Computed values

ordered In0.5Ga0.5P0.25As0.75 (space group #5), point defect Ge_{As} (site 1 of 2), substitution level 1/12 by DFT (LDA) (remark: doubtful: it includes the strain energy of another functional's geometry) => substitutional energy 1.14 eV
In2B2PAs3 (space group #8), (010)-oriented surface, thickness t = 7.5 Å by DFT-r2SCAN => electron affinity χ 4.01 eV
Bi3ScO6 (space group #14), point defect V_{Sc}^{0}, simulation box of 40 atoms by DD-r2SCANH (remark: doubtful) => calculated maximum bandgap in the neighbourhood of the Fermi energy 1.367 eV
Zn2AuPd8 (space group #12) by DFT-HSE06 (remark: doubtful: it includes the strain energy of another functional's geometry) => ΔHf -0.37 eV atom⁻¹
Ta5Ru6Ni (space group Immm), neutral Ru vacancy (next to 1 Ni, 5 Ru and 7 Ta), 24-atom cell by SOGGA => density of states within about 0.4 eV of the Fermi energy 0.628 states/eV per atom
Cu5NiRu2 (space group #156), (11-20)-oriented surface, thickness t = 6.4 Å by DFT-PBEsol => density of states within about 0.2 eV of the Fermi energy 0.915 states/eV per atom
ullmannite-type IrSbSe by SCAN => calculated min. direct gap 1.624 eV
BiYO3 (space group #148), (0001)-oriented surface, thickness t = 9.8 Å by rSCAN (remark: doubtful: it includes the strain energy of another functional's geometry) => γ_surf 0.92 J/m²
Ta2CuO6 (space group #2) by DFT-HSE06 (remark: not the ground state) => calculated energy gap between occupied and unoccupied states 3.495 eV, largest atomic spin magnetic moment 0.779 μB
SnCuPd2 (space group #123), point defect Sn_{Cu}^{0}, simulation box of 32 atoms by OFR2 => density of states within about 0.4 eV of the Fermi energy 0.451 states/eV per atom
TaNb2TiC4 (space group #123), point defect W_{Ti}, doped with 25% tungsten by DFT-HSE06 => density of states within about 0.4 eV of the Fermi energy 0.285 states/eV per atom
Pt3Ge2 (space group #63), point defect Re_{Pt} (10-fold site), doped with 5.56% rhenium by DFT-HSE06 => density of states within about 0.4 eV of the Fermi energy 0.306 states/eV per atom
TiNiSi (space group P-62m) by DFT-PBEsol => incompressibility 188 GPa
Y3AsS2 (space group #164), (11-20)-oriented surface, thickness t = 3.9 Å by DFT (LDA) => work function 3.17 eV
RhLaGe2 (space group #63), (001)-oriented surface, thickness t = 8.7 Å by HISS => work function 4.11 eV
rock-salt InSe (space group #225), point defect Hf_{In}, substitution level 1/16 by SG4 => density of states within about 0.4 eV of the Fermi energy 0.423 states/eV per atom
Ir3Cr (space group #221), (111)-oriented surface, thickness t = 4.4 Å by DFT-PBEsol => average nearest-neighbor distance ⟨dNN⟩ 2.480 Å, slab thickness d between the centres of the outermost atoms 2.058 Å, separation of the closest pair of atoms 2.480 Å
MoV (space group #129) by MS-B86bl => density of states within about 0.2 eV of the Fermi energy 0.745 states/eV per atom, average vF 5.640 10⁵ m/s
ordered Cd0.4Zn0.6S0.4Se0.6 (space group #44), (100)-oriented surface, thickness t = 4.0 Å by PET-OMAD-S+D3(BJ) (machine-learned potential) => γ_surf 0.56 J/m²
TiCo5Al4 (space group P4/mmm), neutral Ti-on-Al antisite (next to 5 Al, 8 Co and 1 Ti), 40-atom cell, from the pure elements by PET-OMat-S (machine-learned potential) => E_form 0.26 eV
Al6W3Ta2 (space group #38) by vdW-DF-cx (remark: doubtful: it includes the strain energy of another functional's geometry) => ΔH_mix relative to Ta5Al6 (Cmmm) and W5Al6 (Cmmm) -7.037 meV per atom
Al4NiCoRu2 (space group #139) by DFT-PBEsol => average volume per atom 12.4 Å3/atom
tetragonal HfSrO3 (space group #140), point defect Mn_{Hf}, substitution level 1/6 by DFT-PBEsol => substitutional energy 5.37 eV
Al5Cu2NiRu6 (space group #99) by DFT-HSE06 => ΔHf -0.39 eV atom⁻¹
Ag9Mg2Sr (space group #166), point defect V_{Sr}^{0}, 48-atom simulation cell, with respect to the elemental phases by DFT-r2SCAN => E_form 2.52 eV
TaHf2S3Se3 (space group #156) by r2SCAN+D3(BJ) => density of states within about 0.4 eV of the Fermi energy 0.258 states/eV per atom
ordered Mg6ZnIn0.5Ga1.5 (space group #174) by vdW-DF-C09 (remark: doubtful: it includes the strain energy of another functional's geometry) => ΔHf -0.12 eV atom⁻¹
IrBa2O4 (space group #139) by DFT-PBEsol => density of states within about 0.2 eV of the Fermi energy 0.512 states/eV per atom
Hf4TeSe3H4I4 (space group #160) by vdW-DF (remark: doubtful: it includes the strain energy of another functional's geometry) => ΔHf -0.97 eV atom⁻¹
OsSr2H6 (space group #225), point defect Os_{i}^{0}, 72-atom simulation cell, with respect to the elemental phases by DFT-PBEsol (remark: doubtful) => E_form 4.13 eV
GaNi2La2 (space group #65), (100)-oriented surface, thickness t = 9.8 Å by HSEsol+SOC => density of states within about 0.2 eV of the Fermi energy 0.583 states/eV per atom
Ag2BaGeSSe3 (space group #1), point defect Se_{S}^{0}, 32-atom simulation cell, with respect to the elemental phases by MACE-MPA-0+D3(BJ) (machine-learned potential) => E_form 0.30 eV